When TiSnO4 in I-4m2 (1 + 1 superlattice) is calculated with DFT (PBEsol), the largest normal-mode wavenumber at the simulation cell's Brillouin-zone center is 760.9 cm^-1.
When trigonal MoVS2Te2 in P3m1 is calculated with DFT-LDA, the net magnetic moment μ is 0.10 Bohr magnetons per atom.
When low-cristobalite aluminum orthophosphate is calculated with DFT (PBE), the hole effective mass m_h* harmonically averaged over directions is 2.622 m0.
When a 2D sheet of niobium disulphide (double layer, interlayer rotation 180°, S–S eclipsed across the interface) is calculated with DFT (PBE), the calculated band gap E_g is 0.00 eV.
We ran DFT-LDA on monoclinic ZrTiN2 in C2/m and found that its formation energy per atom is -2.12 eV/atom.
We ran hybrid DFT (HSE06) on a 2D sheet of Al2SeS and found that its calculated minimum direct band gap is 3.519 eV.
We ran PET-MAD-S 1.6 (machine-learned potential) on trigonal InGaSbBi in P3m1 (3/3 SL) and found that its modulus of rigidity (Hill average) is 22.52 GPa and its E_VRH is 57.01 GPa.
We ran DFT (PBEsol) on orthorhombic Fe2Co2PdPtNi2 in Pmmm (1/1 SL) and found that its average distance between Pt and its 12 nearest neighbours is 2.561 angstrom.